Computed values

According to r2SCAN+D3(BJ), C6H8B2Te4 in P-1 has a reciprocal of the direction-averaged inverse hole effective mass of 1.438 m_e.
According to rMS-RPBEl, C22H12S2 in P2_1 has a reciprocal of the direction-averaged inverse hole effective mass of 1.809 m_e.
At the rev-vdW-DF2 level, Al2NP in Pmma (remark: doubtful: the cells may differ in a second way, such as a distortion that only some of them made, so their differences needn't come from the stated change) shows a reciprocal of the direction-averaged inverse hole effective mass of 0.153 m_e.
According to MS2, BaSrRhH5 in Imm2 (ε_[100] = +2.4%, uniaxial) has a reciprocal of the direction-averaged inverse hole effective mass of 1.789 m_e, an E_strained − E_unstrained of 1.044 meV/atom and a uniaxial tensile stress (negative in compression) of 1.144 GPa.
According to PBEsol, Ga3Al2P2Sb3 in I-4m2 (remark: doubtful: the gap is so narrow that the bands may be inverted) has a reciprocal of the direction-averaged inverse hole effective mass of 0.095 m_e.
According to LDA, C5FeO5 in C2/c (at 0.5 GPa) (remark: doubtful) has a reciprocal of the direction-averaged inverse hole effective mass of 6.831 m_e.
At the SCAN level, Ag2Al2S3Te in C2 (remark: doubtful) shows a reciprocal of the direction-averaged inverse hole effective mass of 1.402 m_e.
At the r²SCAN level, ZnAlAsSe in R3m shows a reciprocal of the direction-averaged inverse hole effective mass of 0.283 m_e, a VRH shear modulus G of 37.53 GPa, a Hill-averaged Young's modulus of 95.50 GPa, a C11 of 127.5 GPa and a C12 of 44.70 GPa.
According to r²SCAN, a two-dimensional structure of CdI2 has a reciprocal of the direction-averaged inverse hole effective mass of 0.717 m_e.
At the r²SCAN level, CsYHgSe3 in Cmcm (ε_[010] = +1.5%, uniaxial) shows a reciprocal of the direction-averaged inverse hole effective mass of 0.491 m_e, an E_strained − E_unstrained of 0.580 meV/atom and a uniaxial tensile stress (negative in compression) of 0.432 GPa.
According to r²SCAN, Ca3Ir2O6 in R-3c (remark: doubtful) has a reciprocal of the direction-averaged inverse hole effective mass of 2.841 m_e.
According to LDA, Na2ZnSiS4 in Pc has a reciprocal of the direction-averaged inverse hole effective mass of 1.469 m_e.
According to r²SCAN, MgCd2ZnTe4 in R3m has a reciprocal of the direction-averaged inverse hole effective mass of 0.297 m_e.
According to PBEsol, AlGaTeSSe in Pc has a reciprocal of the direction-averaged inverse hole effective mass of 0.488 m_e.
According to r²SCAN, Rb2TeO4 in I4/mmm has a reciprocal of the direction-averaged inverse hole effective mass of 2.355 m_e, a VRH shear modulus G of 37.95 GPa, a Hill-averaged Young's modulus of 95.54 GPa, a C11 of 190.7 GPa and a C12 of 31.53 GPa.
According to rVV10, C7H4Cl2O in P21 (-1.5% biaxial strain in the (001) plane) (remark: doubtful) has a reciprocal of the direction-averaged inverse hole effective mass of 2.283 m_e.
At the r²SCAN level, Pb2CdS2Se in Imm2 (+2.25% shear strain between [001] and [100]) shows a reciprocal of the direction-averaged inverse hole effective mass of 0.263 m_e, an E_strained − E_unstrained of 1.234 meV/atom and a shear stress of 0.694 GPa.
According to PBEsol, Ta4Os2NiPdSn4 in I-4 (+3% biaxial strain in the (001) plane) (remark: doubtful) has a reciprocal of the direction-averaged inverse hole effective mass of 0.441 m_e.
At the r²SCAN level, HfGeSi2O8 in P3 ((0001) plane strained biaxially by -0.8%) shows a reciprocal of the direction-averaged inverse hole effective mass of 2.406 m_e, an E_strained − E_unstrained of 0.566 meV/atom and an average in-plane normal stress (+ tensile, − compressive) of -0.341 GPa.
According to PBEsol, rhombohedral Lu6MoO12 in R-3 (-2% uniaxial strain along [0001]) has a reciprocal of the direction-averaged inverse hole effective mass of 2.019 m_e, an E_strained − E_unstrained of 3.992 meV/atom and a uniaxial tensile stress (negative in compression) of -4.891 GPa.
According to rVV10, C8H8OSe2 in P-1 (at 2 GPa) (remark: doubtful: the cell isn't fully relaxed) has a reciprocal of the direction-averaged inverse hole effective mass of 2.239 m_e.
At the PBEsol level, BaPbAl4O8 in Pm shows a reciprocal of the direction-averaged inverse hole effective mass of 1.625 m_e.
At the r²SCAN level, zinc blende Si0.5Ge0.5 in F-43m shows a reciprocal of the direction-averaged inverse hole effective mass of 0.157 m_e.
At the optB86b-vdW level, Nb2Re2S7Te in Pm (+1.5% uniaxial strain along [010]) shows a reciprocal of the direction-averaged inverse hole effective mass of 1.093 m_e.